Computed values

| Compound | Space group | Method | Incompressibility [GPa] |
|---|---|---|---|
| MgTiPt | P-3m1 | DFT (r2SCAN) | 120 |
| Fe4Ni3Si | Immm, No. 71 | DFT (r2SCAN) | 187 |
| Sc3AlO | Cmmm, No. 65 | DFT (r2SCAN) | 101 |
| HfTiIr4Zn2 | P4/mmm | DFT (r2SCAN) | 239 |
| Ba7Al13 | P-3m1, No. 164 | DFT (r2SCAN) | 40 |
| Ca3Mg2Sb4 | C2/m, No. 12 | r2SCAN+rVV10 | 39 |
| Nb2Co3Zn | P63/mmc, No. 194 | DFT (r2SCAN) | 182 |
| Ca2TiPt3Si4 | P-4m2 | DFT (r2SCAN) | 126 |
| LiPtGa2 | Fm-3m, No. 225 | DFT (r2SCAN) | 121 |
| Ba(ClO3)2 | Fdd2, No. 43 | DFT (r2SCAN) | 32 |
| Ba2SrCu2 | P4/mbm | DFT (r2SCAN) | 19 |
| TiRhAl5 | P4/mmm, No. 123 | DFT (r2SCAN) | 124 |
| Ba8Bi5S | I-4, No. 82 | r2SCAN+rVV10 | 27 |
| TiNb2Mn3 | P4/mmm, No. 123 | DFT (r2SCAN) | 201 |
| Sr2Ta2O7 | Cmc21, No. 36 | DFT (r2SCAN) | 125 |
| Sr4Ta2O9 | P63/m, No. 176 | DFT (r2SCAN) | 96 |